{"formula": "InGaZnO4 in a low-density amorphous state at 5.53 g/cm³", "case": "Ga atom (bonded to 4 O; 3.39 Å from the defect) at interstitial H (charge -1; as a hydroxyl; nearest metals Zn at 2.4 Å, Zn at 2.5 Å, Zn at 2.6 Å, In at 3.3 Å and Ga at 3.4 Å)", "xc": "HSE06 on r2SCAN geometries", "remark": "such values missed their lab check; a learned potential made the glass; it may ionize in a larger cell; metals trap two of the electrons, and in HSE06 such forms are almost never as stable as charge +1; includes a lasting rearrangement of the glass", "quadrupole coupling C_Q of ⁷¹Ga [MHz]": -12.5}